First-principles data

At the r2SCAN level, cubic Pb2CoVO6 (Fm-3m) (on the lattice of Pb2CoNbO6) shows a mean distance from the V site to its 6 nearest neighbours of 1.898 Å.
At the r2SCAN level, monoclinic VZr5C6 (C2/m) shows a mean distance from the V site to its 6 nearest neighbours of 2.239 Å.
At the r²SCAN+rVV10 level, monoclinic VPt4Se10 (C2/m) shows a mean distance from the V site to its 6 nearest neighbours of 2.534 Å.
According to r²SCAN+rVV10, monoclinic VSn2S2Se4 (C2/m) has a mean distance from the V site to its 6 nearest neighbours of 2.556 Å.